Computed values

LDA (VWN) predicts that Mn4AuZn3 (P4/mmm) (+1% uniaxial strain along [100]) has a density of states within about 0.2 eV of the Fermi energy of 0.732 states/eV per atom, a spin polarization P close to the Fermi level of -33.79 % and a highest spin magnetic moment among all atomic sites of 3.488 Bohr magnetons.
PET-MAD-S 1.6 (machine-learned potential) predicts that hexagonal Cd2Ag3In3 (P-6m2) has an elastic constant C44 of 19.32 GPa.
WC predicts that hexagonal YNi5 (P6/mmm) (biaxially strained by +2% in the (0001) plane) has a density of states within about 0.2 eV of the Fermi energy of 1.090 states/eV per atom, a spin polarization P close to the Fermi level of -18.67 % and a highest spin magnetic moment among all atomic sites of 0.329 Bohr magnetons.
When unstrained Sc2S3 (Fddd) is measured, the band gap is 2.8 eV. GGA-PBEsol gives monoclinic Sc2S3 (C2/m) (uniaxially strained by -1% along [010]) a calculated minimum direct band gap of 1.485 eV.
vdW-DF-cx predicts that hexagonal GaN (uniaxially strained by +0.5% along [11-20]) has an E_strained − E_unstrained of 0.263 meV/atom and a σ (uniaxial, tension positive) of 1.412 GPa.
GGA-PBE gives a free-standing 2D crystal of Bi2Te2S (+2% equibiaxial in-plane strain) an average nearest-neighbor distance of 3.059 Å, a height difference Δz between the highest and lowest atoms of 6.942 Å, a shortest center-to-vertex distance in the S coordination polyhedron of 3.051 Å and a d_max from S to its first coordination shell of 3.051 Å.
Measurements on HfSiO4 (amorphous) find a band gap of 6.0 eV. DFT-LDA predicts that orthorhombic HfSiO4 (Cmmm) has a calculated VBM–CBM gap of 1.75 eV.
PBE+U gives monoclinic MgCoV2O7 (C2) a lattice parameter a of 7.695 Å, a b of 8.356 Å, a c-axis length of 10.27 Å and a lattice angle β of the conventional cell of 111.5 deg.